First-principles data

subsurface Cl_i at the Si-terminated hexagonal MoSi₂(101̄1) surface (1.4 Cl atoms/nm², lowest-energy site 2.15–4.3 Å below the surface) was studied in RPBE on rescaled rev-vdW-DF2 geometries (remark: the same calculation in rev-vdW-DF2 missed its lab check on pure metals; metastable, as a structure with a displaced host atom lies over 1 eV lower), where its solution energy E_sol of Cl relative to HCl(g) − ½ H₂(g) (E_sol < 0 exothermic) equals 8.23 eV and its ΔE relative to on-surface Cl equals 9.05 eV. Within rev-vdW-DF2, subsurface F_i in ZrSi₂(021) (Si termination) (with c < a < b, 1.6 fluorine atoms per square nanometre, lowest-energy site up to 2.58 Å beneath the surface) (remark: this method missed its lab check on pure metals) is found to have a solution energy E_sol of F relative to HF(g) − ½ H₂(g) (E_sol < 0 exothermic) of 1.00 eV and a ΔE relative to on-surface F of 2.43 eV. Within rev-vdW-DF2, hydrogen interstitial in the subsurface region of Mo(100) (H coverage of 1.3 atoms/nm², most favorable site at most 2.15 Å beneath the surface) (remark: this method missed its lab check on pure metals) is found to have an absorption energy of H relative to ½ H₂(g) (negative = exothermic) of 0.49 eV and a ΔE relative to on-surface H of 1.22 eV. Within RPBE on rescaled rev-vdW-DF2 geometries, subsurface interstitial F under the Ti(0001) surface (1.9 F atoms/nm², most stable site up to 2.15 Å deep) (remark: the same calculation in rev-vdW-DF2 missed its lab check on pure metals; magnetic, but relaxed without spin) is found to have a solution energy E_sol of F relative to HF(g) − ½ H₂(g) (E_sol < 0 exothermic) of 0.18 eV and a ΔE relative to on-surface F of 2.77 eV.